[N12] Zr3WSe6 in R-3, no. 148: volume = 20.7 Å³ per atom
[PBEsol] Sn9Si7 in P3m1, no. 156, under biaxial strain of +0.75% in the (0001) plane: density of states within about 0.4 eV of the Fermi level = 0.177 states/eV per atom, energy relative to the unstrained cell = 1.128 meV/atom, mean in-plane stress, positive in tension = 0.808 GPa